First-principles data

Calculations on a neutral S atom on Si's site in clean Si(001)-2×1 whose outermost atomic layer is Ge (2.36 nm² simulation cell) with r2SCAN+rVV10 (remark: its electronic state is in doubt; the dopant has lost some of that site's bonds) yield an average bond length between a S atom in the sixth atomic layer and its host neighbors of 2.33 Å.